| Compound | Space group | Case | Functional | Remark | d_min(Ga–As) at peak stress (neighbor pairs of the unstrained lattice) [angstrom] | Longest Ga-As distance at maximum stress among pairs that are neighbours in the undeformed lattice [angstrom] |
|---|---|---|---|---|---|---|
| GaAs (gallium arsenide) | F-43m | compressed along the [111] axis, cell otherwise free to relax | r2SCAN | past the first instability in r2SCAN | 2.33 | 2.47 |